Computed values

r²SCAN on r²SCAN+rVV10 geometries predicts that an N atom (in H8NSi3; bonded to 3 Si) of reacted trisilylamine (split into FH8NSi3 (with F from the slab, with no bond to the surface) and H (on Si)) on fluorine-passivated Si(100)-2×1 surface with a single F on every dimer atom (surface concentration Γ = 0.85 nm⁻²) (remark: other products may be lower) has a net Bader charge of the nitrogen atom in the ground state of -2.31 e, a N Bader charge (core-hole state, incl. hole charge) of -1.72 e and a Bader electrons gained by the adsorbate upon core-hole creation (overestimates the charge transfer) of 0.09. r²SCAN on r²SCAN+rVV10 geometries gives an N atom (in C8H24N4Ta; bonded to 2 C and Ta; accepting an H bond from O; one of 4 alike) of the adsorbed product of the step O-H* + Ta(NMe2)5 → O-Ta(NMe2)4* + HNMe2 on hydroxylated hexagonal La2O3(0001), with 10.0 OH per nm² (coverage 0.83 per nm²) (remark: one of several forms of this termination; the surface is metastable, as it has a lower form; the product may have lower forms) a net Bader charge of the nitrogen atom in the ground state of -1.27 e and a spread of the N 1s initial-state shifts across like atoms (highest minus lowest) of 0.21 eV. r²SCAN on r²SCAN+rVV10 geometries predicts that an N atom (bonded to 2 C and Hf, and to Si of the surface) of intact adsorbed Hf(NMe2)4 on Si0.5Ge0.5(100)-(2×1), with one Cl on each dimer atom (coverage 0.82 per nm²) (remark: one random arrangement of the alloy; at best metastable, as a reacted form is lower) has a net Bader charge of the nitrogen atom in the ground state of -1.49 e, a N Bader charge (core-hole state, incl. hole charge) of -1.32 e and a Bader electrons gained by the adsorbate upon core-hole creation (overestimates the charge transfer) of 0.22. DFT-r2SCAN gives an extra N atom in amorphous Ru80P20 (in one cell, at the most stable site, with nearby atoms Ru 1.94, Ru 1.95, Ru 1.97, Ru 2.05, Ru 2.17 Å away) (remark: a learned potential made the glass) a net Bader charge of the nitrogen atom of -0.99 e, an approximate partial volume of N of 6.8 Å³ and a displacement of the most displaced host atom (Ru) of 0.32 Å. r²SCAN on r²SCAN+rVV10 geometries predicts that an N atom (bonded to 3 Si) of intact adsorbed trisilylamine on clean anatase TiO₂(101) (surface concentration Γ = 0.86 nm⁻²) (remark: at best metastable, as a reacted form is lower) has a net Bader charge of the nitrogen atom in the ground state of -2.29 e, a N Bader charge (core-hole state, incl. hole charge) of -1.72 e and a Bader electrons gained by the adsorbate upon core-hole creation (overestimates the charge transfer) of 0.11. r²SCAN on r²SCAN+rVV10 geometries predicts that a surface N atom (bonded to 2 H and Al, and to Ti of the adsorbate; 0.1 Å above the adsorbate-free surface's top heavy atom) beside the adsorbed product of the step N-H* + TiCl4 → N-TiCl3* + HCl on AlN(10-10) with one NH₂ on each surface Al atom and one H on each surface N atom (surface concentration Γ = 1.08 nm⁻²) (remark: the product may have lower forms) has a net Bader charge of the nitrogen atom in the ground state of -1.58 e and a N Bader charge (core-hole state, incl. hole charge) of -1.39 e.